Q: What does HSE06-D3(BJ)//r²SCAN+rVV10 give for the reaction O-Mn(iPr-amd)* + H2O → O-Mn(OH)* + HiPr-amd (co-reactant's ligand exchange; following O-H* + Mn(iPr-amd)2 → O-Mn(iPr-amd)* + HiPr-amd; the grafted Mn is bonded to one O and one OH of the surface; iPr-amd = N,N'-diisopropylacetamidinato) on α-cristobalite SiO2(101) with 4.9 single Si-OH groups per nm² (surface cell area 1.63 nm²) (remark: not checked against measurements)?
A: The ΔE_ads before reaction (negative if bound) is -0.78 eV, the net reaction energy including product desorption, from separated reactants to separated products is 0.71 eV, the reaction energy ΔE, separated reactants → separated products, at the most favorable site found is 0.58 eV, the energy of the adsorbed products relative to the separated reactants, before desorption is -1.03 eV and the energy needed to release the adsorbed product into the gas phase is 1.73 eV.

Task: estimate the rev-vdW-DF2//r²SCAN+rVV10 result for the reaction N-SiH2(NHtBu)* + NH2 → N-SiH(NHtBu)* + NH3 (hydrogen abstraction by a radical; following N-H* + SiH2(NHtBu)2 → N-SiH2(NHtBu)* + tBuNH2; the grafted Si is bonded to one NH of the surface) on β-Si3N4(0001) with respective NH2 and NH surface densities of 6.0 and 6.0 nm⁻² (1.50 nm² surface cell) (remark: not checked against measurements; no other adsorption site was searched).
Answer: pre-reaction adsorption energy (negative = energetically favorable) -0.30 eV

Task: estimate the RPBE//r²SCAN+rVV10 result for the reaction Si-H* + Zr(NMe2)4 → Si-NMe2* + ZrH(NMe2)3 (ligand's swap with surface hydrogen) on Si(100)-(2×1), with one H on each dimer atom (1.18 nm² cell) (remark: not checked against measurements).
Answer: pre-reaction adsorption energy (negative = energetically favorable) 0.48 eV, reaction energy after byproduct desorption, relative to the separated reactants 0.73 eV, reaction energy ΔE_r before product desorption, referenced to the separated reactants 1.61 eV and energy change on desorption of the product molecule (adsorbed → gas) -0.89 eV